Calculated properties

crystal	space group	case	method	remark	result
rhombohedral La2PbTiO6	R-3, rhombohedral	-	r2SCAN+rVV10	doubtful	hole mass (harmonic mean over directions) 0.810 m_e
hexagonal SnC	P63mc, hexagonal	-2.4% uniaxial strain along [1-100]	DFT (PBEsol)	-	volume 15.6 Å³/atom